r2SCAN with a full core hole predicts that an O atom (neighbours Zn at 1.94 Å (which has 4 O), Zn at 1.96 Å (4 O), Zn at 2.00 Å (4 O), In at 2.20 Å (6 O)) in amorphous ternary oxide containing indium and zinc in a mole ratio of 1 to 5 (pristine, quenched model 1, 1 eV broadening, energies calibrated against the measured ZnO peak) (remark: such values missed their lab check; a learned potential made the glass) has an O K-edge XANES onset energy at σ = 0.25 Mb of 532.40 eV, an intensity-weighted mean energy of the O K-edge absorption (528–548 eV) of 538.33 eV, an E_peak (O K-edge XAS, peak 1 of 2) of 534.5 eV and an O K-edge NEXAFS peak energy (2nd peak out of 2) of 544.1 eV.
LAK with a full core hole on r2SCAN geometries predicts that an O atom (neighbours Ga at 1.86 Å (which has 4 O), In at 2.14 Å (6 O), Zn at 2.15 Å (5 O), In at 2.17 Å (6 O)) in amorphous multicomponent oxide with In, Ga and Zn cations in a mole ratio of 3:1:1 (pristine, quenched model 8, 1 eV broadening, energies calibrated against the measured ZnO peak) (remark: such values missed their lab check; a learned potential made the glass) has an O K-edge XANES onset energy at σ = 0.25 Mb of 532.61 eV, an intensity-weighted mean energy of the O K-edge absorption (528–548 eV) of 538.31 eV, an E_peak (O K-edge XAS, peak 1 of 3) of 534.6 eV, an O K-edge NEXAFS peak energy (2nd peak out of 3) of 536.0 eV and an energy position of peak 3 of 3 in the O K-edge absorption spectrum of 538.1 eV.
r2SCAN with a full core hole gives an O atom (of a hydroxyl; neighbours In at 2.15 Å (which has 6 O), In at 2.19 Å (6 O), In at 2.48 Å (6 O); H at 0.964 Å; 0.96 Å from the defect) at interstitial H (charge +1; as a hydroxyl; nearest metals In at 2.6 Å, Zn at 2.7 Å, In at 2.8 Å, Ga at 3.0 Å and In at 3.1 Å) in low-density a-InGaZnO4 (ρ = 5.53 g/cm³) (broadened by 1 eV, energy scale aligned to the experimental peak of ZnO) (remark: such values missed their lab check; a learned potential made the glass) an O K-edge XANES onset energy at σ = 0.25 Mb of 532.93 eV, an intensity-weighted mean energy of the O K-edge absorption (528–548 eV) of 539.40 eV, an E_peak (O K-edge XAS, peak 1 of 2) of 534.9 eV and an O K-edge NEXAFS peak energy (2nd peak out of 2) of 541.4 eV.
r2SCAN with half a core hole gives an O atom (neighbours Ga at 1.85 Å (which has 4 O), Ga at 1.95 Å (5 O), In at 2.10 Å (5 O); 2.66 Å from the defect) at an O vacancy (charge 0; the missing O was bonded to 3 In and 1 Ga; nearest metals Ga at 1.6 Å, In at 1.8 Å, In at 2.6 Å, In at 2.7 Å and Ga at 3.2 Å) in amorphous In-Ga-Zn oxide (In:Ga:Zn = 1:4:1) (1 eV broadening, energy scale calibrated to ZnO's measured peak) (remark: such values missed their lab check; a learned potential made the glass) an O K-edge XANES onset energy at σ = 0.25 Mb of 531.90 eV, an intensity-weighted mean energy of the O K-edge absorption (528–548 eV) of 539.03 eV, an E_peak (O K-edge XAS, peak 1 of 3) of 535.0 eV, an O K-edge NEXAFS peak energy (2nd peak out of 3) of 539.0 eV and an energy position of peak 3 of 3 in the O K-edge absorption spectrum of 541.9 eV.
r2SCAN with a full core hole gives an O atom (neighbours Ga at 1.80 Å (which has 4 O), Ga at 1.83 Å (4 O), Zn at 1.94 Å (4 O)) in amorphous multicomponent oxide with In, Ga and Zn cations in a mole ratio of 1:2:1 (pristine, quenched model 5, 1 eV broadening, energies calibrated against the measured ZnO peak) (remark: such values missed their lab check; a learned potential made the glass) an O K-edge XANES onset energy at σ = 0.25 Mb of 532.57 eV, an intensity-weighted mean energy of the O K-edge absorption (528–548 eV) of 538.98 eV, an E_peak (O K-edge XAS, peak 1 of 2) of 535.7 eV and an O K-edge NEXAFS peak energy (2nd peak out of 2) of 541.3 eV.
LAK with a full core hole on r2SCAN geometries predicts that an O atom (neighbours Ga at 1.84 Å (which has 5 O), Ga at 1.96 Å (5 O), Ga at 1.98 Å (5 O), Ga at 2.21 Å (5 O)) in amorphous ternary oxide containing indium and gallium in a mole ratio of 1 to 5 (pristine, quenched model 8, 1 eV broadening, energies calibrated against the measured ZnO peak) (remark: such values missed their lab check; a learned potential made the glass) has an O K-edge XANES onset energy at σ = 0.25 Mb of 532.91 eV, an intensity-weighted mean energy of the O K-edge absorption (528–548 eV) of 539.35 eV, an E_peak (O K-edge XAS, peak 1 of 3) of 534.5 eV, an O K-edge NEXAFS peak energy (2nd peak out of 3) of 539.7 eV and an energy position of peak 3 of 3 in the O K-edge absorption spectrum of 541.9 eV.
r2SCAN with a full core hole gives an O atom (neighbours Zn at 1.97 Å (which has 4 O), Zn at 1.97 Å (4 O), In at 2.17 Å (6 O), In at 2.30 Å (6 O)) in amorphous ternary oxide containing indium and zinc in a mole ratio of 2 to 1 (pristine, quenched model 2, 1 eV broadening, energies calibrated against the measured ZnO peak) (remark: such values missed their lab check; a learned potential made the glass) an O K-edge XANES onset energy at σ = 0.25 Mb of 531.92 eV, an intensity-weighted mean energy of the O K-edge absorption (528–548 eV) of 538.44 eV, an E_peak (O K-edge XAS, peak 1 of 3) of 534.0 eV, an O K-edge NEXAFS peak energy (2nd peak out of 3) of 538.2 eV and an energy position of peak 3 of 3 in the O K-edge absorption spectrum of 545.1 eV.
r2SCAN with a full core hole predicts that an O atom (of a hydroxyl; neighbours Zn at 1.93 Å (which has 4 O), Zn at 1.94 Å (4 O); H at 0.983 Å; 0.98 Å from the defect) at interstitial H (charge +1; as a hydroxyl; nearest metals Zn at 2.4 Å, Ga at 2.5 Å, Zn at 2.5 Å, In at 2.9 Å and In at 3.1 Å) in amorphous multicomponent oxide with In, Ga and Zn cations in a mole ratio of 3:2:1 (broadened by 1 eV, energy scale aligned to the experimental peak of ZnO) (remark: such values missed their lab check; a learned potential made the glass) has an O K-edge XANES onset energy at σ = 0.25 Mb of 533.46 eV, an intensity-weighted mean energy of the O K-edge absorption (528–548 eV) of 539.51 eV, an E_peak (O K-edge XAS, peak 1 of 3) of 538.1 eV, an O K-edge NEXAFS peak energy (2nd peak out of 3) of 540.5 eV and an energy position of peak 3 of 3 in the O K-edge absorption spectrum of 543.4 eV.
LAK with a full core hole on r2SCAN geometries predicts that an O atom (neighbours Ga at 1.88 Å (which has 4 O), Ga at 1.92 Å (4 O), Zn at 2.05 Å (4 O), Zn at 2.11 Å (4 O)) in amorphous ternary oxide containing gallium and zinc in a mole ratio of 2 to 1 (pristine, quenched model 6, 1 eV broadening, energies calibrated against the measured ZnO peak) (remark: such values missed their lab check; a learned potential made the glass) has an O K-edge XANES onset energy at σ = 0.25 Mb of 532.92 eV, an intensity-weighted mean energy of the O K-edge absorption (528–548 eV) of 538.72 eV, an E_peak (O K-edge XAS, peak 1 of 2) of 534.6 eV and an O K-edge NEXAFS peak energy (2nd peak out of 2) of 538.7 eV.
r2SCAN with half a core hole predicts that an O atom (neighbours Zn at 1.95 Å (which has 4 O), Zn at 1.95 Å (4 O), Zn at 1.99 Å (3 O), Zn at 2.06 Å (4 O); 2.98 Å from the defect) at an O vacancy (charge 0; the missing O was bonded to 1 Ga and 2 Zn; nearest metals Zn at 1.3 Å, Ga at 1.6 Å, Zn at 1.7 Å, Zn at 3.4 Å and Ga at 3.5 Å) in amorphous Ga-Zn oxide (Ga:Zn = 1:2) (1 eV broadening, energy scale calibrated to ZnO's measured peak) (remark: such values missed their lab check; a learned potential made the glass) has an O K-edge XANES onset energy at σ = 0.25 Mb of 531.65 eV, an intensity-weighted mean energy of the O K-edge absorption (528–548 eV) of 539.08 eV, an E_peak (O K-edge XAS, peak 1 of 4) of 535.3 eV, an O K-edge NEXAFS peak energy (2nd peak out of 4) of 536.9 eV, an energy position of peak 3 of 4 in the O K-edge absorption spectrum of 540.1 eV and an O K-edge XANES peak energy (peak 4 of 4) of 542.4 eV.
r2SCAN with a full core hole predicts that the O atom (of those within 4 Å) whose 1s level changes most at an O vacancy (charge +2) in amorphous ternary oxide containing indium and zinc in a mole ratio of 5 to 1 (remark: such values missed their lab check; a learned potential made the glass; some sites aren't minima in HSE06; some sites include a lasting rearrangement of the glass) has an arithmetic mean of the oxygen K-edge onsets of 34 sites (defined at 0.25 Mb, 1 eV spectral broadening, energy axis calibrated with the measured ZnO peak) of 531.22 eV, an O K-edge onset (σ = 0.25 Mb, 1 eV broadening, calibrated to expt. ZnO peak, min. of 34 sites) of 530.05 eV, a maximum O K-edge absorption onset over 34 sites (cross-section threshold 0.25 Mb, 1 eV broadening, calibrated to the measured ZnO peak) of 531.79 eV, a site-to-site variation in the oxygen K-edge onset (1σ, 34 sites) of 0.35 eV, an average O K-edge NEXAFS onset energy (4 sites each bonded to 2 In and 1 Zn, 0.25 Mb cross-section criterion, 1 eV broadening, aligned using the experimental ZnO peak) of 531.25 eV and a mean O K-edge NEXAFS onset of the 7 sites having 3 In as bonded neighbours (threshold of 0.25 Mb, spectra broadened by 1 eV and calibrated to the experimental peak of ZnO) of 530.80 eV.
LAK with a full core hole on r2SCAN geometries gives an O atom (neighbours Zn at 1.91 Å (which has 4 O), Zn at 1.93 Å (4 O), Zn at 1.95 Å (4 O)) in amorphous ternary oxide containing gallium and zinc in a mole ratio of 1 to 5 (pristine, quenched model 7, 1 eV broadening, energies calibrated against the measured ZnO peak) (remark: such values missed their lab check; a learned potential made the glass) an O K-edge XANES onset energy at σ = 0.25 Mb of 531.34 eV, an intensity-weighted mean energy of the O K-edge absorption (528–548 eV) of 538.21 eV, an E_peak (O K-edge XAS, peak 1 of 5) of 532.5 eV, an O K-edge NEXAFS peak energy (2nd peak out of 5) of 534.2 eV, an energy position of peak 3 of 5 in the O K-edge absorption spectrum of 536.6 eV and an O K-edge XANES peak energy (peak 4 of 5) of 539.0 eV.
r2SCAN with half a core hole predicts that an O atom (neighbours Ga at 1.97 Å (which has 5 O), In at 2.15 Å (5 O), Ga at 2.15 Å (6 O), In at 2.28 Å (6 O)) in amorphous ternary oxide containing indium and gallium in a mole ratio of 1 to 2 (pristine, quenched model 1, 1 eV broadening, energies calibrated against the measured ZnO peak) (remark: such values missed their lab check; a learned potential made the glass) has an O K-edge XANES onset energy at σ = 0.25 Mb of 532.11 eV, an intensity-weighted mean energy of the O K-edge absorption (528–548 eV) of 538.43 eV, an E_peak (O K-edge XAS, peak 1 of 4) of 534.4 eV, an O K-edge NEXAFS peak energy (2nd peak out of 4) of 536.5 eV, an energy position of peak 3 of 4 in the O K-edge absorption spectrum of 539.1 eV and an O K-edge XANES peak energy (peak 4 of 4) of 542.3 eV.
LAK with a full core hole on r2SCAN geometries predicts that an O atom (neighbours Ga at 1.82 Å (which has 4 O), Ga at 1.94 Å (5 O), In at 2.16 Å (6 O)) in amorphous ternary oxide containing indium and gallium in a mole ratio of 2 to 1 (pristine, quenched model 5, 1 eV broadening, energies calibrated against the measured ZnO peak) (remark: such values missed their lab check; a learned potential made the glass) has an O K-edge XANES onset energy at σ = 0.25 Mb of 532.22 eV, an intensity-weighted mean energy of the O K-edge absorption (528–548 eV) of 538.72 eV, an E_peak (O K-edge XAS, peak 1 of 3) of 534.5 eV, an O K-edge NEXAFS peak energy (2nd peak out of 3) of 538.2 eV and an energy position of peak 3 of 3 in the O K-edge absorption spectrum of 546.3 eV.
LAK with a full core hole on r2SCAN geometries predicts that an O atom (neighbours Zn at 2.03 Å (which has 4 O), Zn at 2.03 Å (4 O), In at 2.12 Å (5 O), In at 2.21 Å (5 O)) in amorphous ternary oxide containing indium and zinc in a mole ratio of 1 to 1 (pristine, quenched model 7, 1 eV broadening, energies calibrated against the measured ZnO peak) (remark: such values missed their lab check; a learned potential made the glass) has an O K-edge XANES onset energy at σ = 0.25 Mb of 531.28 eV, an intensity-weighted mean energy of the O K-edge absorption (528–548 eV) of 538.31 eV, an E_peak (O K-edge XAS, peak 1 of 4) of 532.3 eV, an O K-edge NEXAFS peak energy (2nd peak out of 4) of 534.7 eV, an energy position of peak 3 of 4 in the O K-edge absorption spectrum of 537.6 eV and an O K-edge XANES peak energy (peak 4 of 4) of 543.4 eV.
LAK with a full core hole on r2SCAN geometries gives an O atom (neighbours Ga at 1.86 Å (which has 4 O), Ga at 1.92 Å (5 O), In at 2.13 Å (5 O)) in amorphous multicomponent oxide with In, Ga and Zn cations in a mole ratio of 1:3:2 (pristine, quenched model 7, 1 eV broadening, energies calibrated against the measured ZnO peak) (remark: such values missed their lab check; a learned potential made the glass) an O K-edge XANES onset energy at σ = 0.25 Mb of 532.39 eV, an intensity-weighted mean energy of the O K-edge absorption (528–548 eV) of 538.46 eV and a position of the only O K-edge absorption peak of 536.9 eV.